{"formula": "GaSb0.8125As0.1875/Ga0.4375In0.5625As grown on InP(001)", "xc": "HSE06 + spin-orbit coupling", "band offset CBM(In0.5625Ga0.4375As) − CBM(GaAs0.1875Sb0.8125) [eV]": -0.696, "band offset VBM(GaAs0.1875Sb0.8125) − VBM(In0.5625Ga0.4375As) [eV]": 0.667, "calculated band gap Eg of GaSb0.8125As0.1875 [eV]": 0.630, "calculated band gap Eg of Ga0.4375In0.5625As [eV]": 0.601}
{"formula": "ZnZrO3/4H-SiC", "xc": "dielectric-dependent PBE0", "remark": "a learned potential made the glass", "calculated Eg,ins [eV]": 5.068}
{"formula": "HfSi(110) (Pnma) with a TiSi2(021) (Cmcm) overlayer", "xc": "r2SCAN+rVV10", "work per unit area to separate the interface into two free surfaces [J/m^2]": 2.70, "minimum interfacial distance [Å]": 2.30, "CPD [eV]": 0.84}
{"formula": "Ga0.125Al0.875Sb/InAs grown on Ga0.125Al0.875Sb(001)", "xc": "HSE06 + spin-orbit coupling", "band offset CBM(InAs) − CBM(Al0.875Ga0.125Sb) [eV]": -1.440, "band offset VBM(Al0.875Ga0.125Sb) − VBM(InAs) [eV]": 0.158, "calculated band gap Eg of Ga0.125Al0.875Sb [eV]": 1.470, "calculated band gap Eg of InAs [eV]": 0.187}